Simulation summary

At the VASP (PBEsol) level, WSe2, doped with 10^20.7 cm⁻³ Ta, grown at 900 °C with anion share 0.5 (remark: in holes, at the solubility limit) shows a log10 doping limit (cm⁻³) of 21.10.
At the PBEsol level, AlMgLaS4 [Ama2, orthorhombic] shows a calculated E_gap of 2.55 eV.
At the DFT code (r2SCAN) level, Sb in Si(001) (Δμ_H = −0.2 eV) shows an excess surface free energy per unit area of 0.520 J/m^2, a chemical potential Δμ at clearing of -1.06 eV, a distance to the nearest phase boundary of 0.032 eV and a segregation energy E_seg of -1.34 eV.
At the DFT code (r2SCAN, Freysoldt) level, O3c vacancy with Ta and Y neighbors in HfO2 under Δμ(O) = −2 eV shows a trap depth of the first electron of 1.85 eV, an optical trap depth of the first electron of 3.11 eV, an effective correlation energy U of 0.325 eV and an Eb of 0.559 eV.
At the HSE06 level, ⅓ H + ⅓ P + ⅓ SH on Si(111) at +0.5% strain shows an ionisation potential Ip of 5.44 eV and an electron affinity χs of 4.35 eV.
According to HSE06, DyTaO4 [P2/c] (remark: 4f levels left out) has a calculated E_gap of 5.69 eV.
At the r2SCAN+rVV10 level, the CuRaN(100) surface [P4_2/mmc, tetragonal] shows a work function Φ of 2.04 eV.
According to B3LYP-D3(BJ), methylbis(dimethylamino)(isopropylamino)stannane at 100 °C has a transition-state (TS) energy for the reaction on oxide of -0.70 eV and a surface reaction energy on oxide of -0.74 eV.